Computed values

We ran transition-state theory on rev-vdW-DF2//r2SCAN+rVV10 on tetrakis(dimethylamido)zirconium adsorbed on amorphous Si<sub>3</sub>N<sub>4</sub> with 4.3×10¹⁴ cm⁻² NH<sub>2</sub> and 4.3×10¹⁴ cm⁻² NH (1.16 nm² cell, gas at 10 Pa) (remark: not checked against measurements; one patch of a glass that a learned potential made; the slab has a lower form) and found that its log10(θ) at adsorption-desorption equilibrium for the intact molecule, 250 °C, reactions ignored is -8.2.